Task: estimate the r2SCAN+rVV10 result for the reaction Si-N + HF → Si-F + H-N of one molecule with one Si-N bond in amorphous SiBCN with 8% H (modelled as Si28B24N54C8H10) (at one 1.78 Å bond picked as typical, with the attacked Si bonded to 4 N, and the leaving N to 3 Si at angles of 111° and 122° to the bond, at the transition state) (remark: the glass is a bond-switching model).
Answer: partial charge of the attacked silicon from Bader analysis 3.07 e, net Bader charge on the departing N -2.22 e, Bader effective charge of the F atom originating from the molecule -0.79 e and Bader charge q(H) of the transferred atom 0.63 e

Q: What does r2SCAN+rVV10 give for the reaction Si-H + HF → Si-F + H2 of one molecule with one Si-H bond in hydrogenated amorphous silicon carbonitride (SiCN:H) with 39% H (modelled as Si36N22C28H54) (at one 1.5 Å bond picked for a low product, with the attacked Si bonded to 1 H, 2 N and 1 C, and the leaving H to 1 Si, before the molecule comes) (remark: the glass is a bond-switching model)?
A: The partial charge of the attacked silicon from Bader analysis is 2.93 e and the net Bader charge on the departing H is -0.69 e.

Q: What does r2SCAN+rVV10 give for the reaction Si-O + HF → Si-F + H-O of one molecule with one Si-O bond in low-density SiO2 glass (transition state of the reaction at one 1.61 Å bond chosen for a low-energy saddle point, where the Si under attack has 4 O neighbours and the leaving O has 2 Si, its other bond lying at 125° to this one) (remark: the glass is a bond-switching model; the highest of 2 saddles)?
A: The partial charge of the attacked silicon from Bader analysis is 3.27 e, the net Bader charge on the departing O is -1.56 e, the Bader effective charge of the F atom originating from the molecule is -0.78 e and the Bader charge q(H) of the transferred atom is 0.69 e.

Q: What does r2SCAN+rVV10 give for the reaction Si-H + H2 → Si-H + H2 of one molecule with one Si-H bond in Si44N62H26 model of a-SiN:H with 20% hydrogen content (at one 1.47 Å bond picked as typical, with the attacked Si bonded to 1 H and 3 N, and the leaving H to 1 Si, before the molecule comes) (remark: the glass is a bond-switching model)?
A: The partial charge of the attacked silicon from Bader analysis is 2.97 e and the net Bader charge on the departing H is -0.68 e.

Q: What does r2SCAN+rVV10 give for the reaction Si-C + HF → Si-F + H-C of one molecule with one Si-C bond in SiOCN (amorphous, 11 at% H, model formula Si40O40N18C10H14) (at one 1.86 Å bond picked as typical, with the attacked Si bonded to 2 O, 1 N and 1 C, and the leaving C to 2 H and 2 Si at angles of 109°, 110° and 112° to the bond, at the transition state) (remark: the glass is a bond-switching model)?
A: The partial charge of the attacked silicon from Bader analysis is 3.16 e, the net Bader charge on the departing C is -1.40 e, the Bader effective charge of the F atom originating from the molecule is -0.79 e and the Bader charge q(H) of the transferred atom is 0.49 e.

Q: What does r2SCAN+rVV10 give for the reaction Si-H + HF → Si-F + H2 of one molecule with one Si-H bond in SiN:H (Si-rich, amorphous, H content 13 at.%, model Si52N56H16) (at one 1.47 Å bond picked as typical, with the attacked Si bonded to 1 H and 3 N, and the leaving H to 1 Si, with the molecule beside it, before it reacts) (remark: the glass is a bond-switching model)?
A: The partial charge of the attacked silicon from Bader analysis is 3.04 e, the net Bader charge on the departing H is -0.68 e, the Bader effective charge of the F atom originating from the molecule is -0.80 e and the Bader charge q(H) of the transferred atom is 0.70 e.

Q: What does r2SCAN+rVV10 give for the reaction Si-CH3 + HF → Si-F + CH4 of one molecule with one Si-CH3 bond in a-SiC:H (42 at.% H, Si40C44H60) (at one 1.88 Å bond picked for a low transition state, with the attacked Si bonded to 2 C and 2 Si, and the leaving C to 3 H and 1 Si at angles of 108°, 109° and 114° to the bond, with the molecule beside it, before it reacts) (remark: the glass is a bond-switching model)?
A: The partial charge of the attacked silicon from Bader analysis is 1.63 e, the net Bader charge on the departing C is -0.65 e, the Bader effective charge of the F atom originating from the molecule is -0.78 e and the Bader charge q(H) of the transferred atom is 0.71 e.

Task: estimate the r2SCAN+rVV10 result for the reaction Si-N + HF → Si-F + H-N of one molecule with one Si-N bond in amorphous Si3N4 network (at the product geometry, for one 1.74 Å bond chosen as representative, which had 4 N around the attacked Si and 3 Si around the leaving N, at 93° and 145° to the bond) (remark: a learned potential made the glass; the molecule splits at another bond first; the attacked bond doesn't fully break).
Answer: partial charge of the attacked silicon from Bader analysis 3.09 e, net Bader charge on the departing N -2.03 e, Bader effective charge of the F atom originating from the molecule -0.90 e and Bader charge q(H) of the transferred atom 0.46 e

Q: What does r2SCAN+rVV10 give for the reaction Si-O + H2O → Si-OH + H-O of one molecule with one Si-O bond in BPSG with an atomic ratio B:P:Si = 3:2:14 (modeled as Si28B6P4O75) (single representative site in the absence of the molecule, bond length 1.62 Å, bond angle 143° at O, nearest neighbors 4 O for the attacked Si and 2 Si for the leaving O) (remark: the glass is a bond-switching model)?
A: The partial charge of the attacked silicon from Bader analysis is 3.27 e and the net Bader charge on the departing O is -1.63 e.

Q: What does r2SCAN+rVV10 give for the reaction Si-O + HBr → Si-Br + H-O of one molecule with one Si-O bond in amorphous Si2N2O network (representative site, bond length 1.64 Å, first shell of attacked Si: 1 O + 3 N, first shell of leaving O: 2 Si at 126° to the bond, product-state value) (remark: a learned potential made the glass; other bonds change too)?
A: The partial charge of the attacked silicon from Bader analysis is 2.96 e, the net Bader charge on the departing O is -1.50 e, the Bader effective charge of the Br atom originating from the molecule is -0.66 e and the Bader charge q(H) of the transferred atom is 0.66 e.

Q: What does r2SCAN+rVV10 give for the reaction Si-C + HF → Si-F + H-C of one molecule with one Si-C bond in amorphous SiCN:H dielectric whose H atomic fraction is 21% (represented by Si46N32C26H28) (at one 1.91 Å bond picked for a low product, with the attacked Si bonded to 2 N and 2 C, and the leaving C to 1 H and 3 Si at angles of 84°, 114° and 122° to the bond, with the molecule beside it, before it reacts) (remark: the glass is a bond-switching model)?
A: The partial charge of the attacked silicon from Bader analysis is 2.93 e, the net Bader charge on the departing C is -2.07 e, the Bader effective charge of the F atom originating from the molecule is -0.80 e and the Bader charge q(H) of the transferred atom is 0.69 e.

Q: What does r2SCAN+rVV10 give for the reaction Si-CH3 + NH3 → Si-NH2 + CH4 of one molecule with one Si-CH3 bond in organosilicate glass (SiCOH) with one methyl group to three Si (modelled as Si30C10O55H30) (at one 1.83 Å bond picked as typical, with the attacked Si bonded to 3 O and 1 C, and the leaving C to 3 H and 1 Si at angles of 110°, 111° and 111° to the bond, before the molecule comes) (remark: the glass is a bond-switching model)?
A: The partial charge of the attacked silicon from Bader analysis is 3.15 e and the net Bader charge on the departing C is -0.80 e.